Calculated properties

- Ti₄IrZn intermetallic in P4/mmm: HSE lowest zone-centre optic mode frequency (negative when imaginary) 115.0 cm⁻¹
- MoCuAl intermetallic in Imma: HISS calculated bandgap energy 0.00 eV
- Ti₃GeO₈ in C222: GGA-PBEsol calculated bandgap energy 2.40 eV
- B₂AsN in P-4m2, at 2 GPa: GFN1-xTB (tight binding) atomic volume 9.5 A^3/atom
- tin arsenide (SnAs) in C2/m: r2SCAN+rVV10 D_calc 5.768 g cm⁻³, average nearest-neighbour interatomic distance 2.648 Å, a-axis lattice constant 16.49 Å, b-axis length 4.073 Å, c 10.06 Å, β (conventional cell) 98.22 °
- strontium nickel zinc nitride (Sr₂NiZnN) in P4/mmm: MACE-MPA-0 (machine-learned potential) formation energy from the elements -0.38 eV/atom
- Cd₂PbSiPAs₃ in P1: GGA-PBEsol Hill-averaged shear modulus GH 25.40 GPa, Hill Young's modulus EH 66.60 GPa, largest normal-mode wavenumber at the simulation cell's Brillouin-zone center 428.4 cm⁻¹, Poisson's ratio from the Hill-averaged bulk and shear moduli 0.311, vL (polycrystal) 4.003 km/s, transverse sound velocity vt of the polycrystalline aggregate 2.096 km/s
- LuMoO4Br in P-1, +1.6% uniaxial strain along [001]: HSE06+BSE (remark: doubtful) binding energy of the lowest Q = 0 exciton 0.665 eV, RI at 589 nm (incl. excitons) 2.101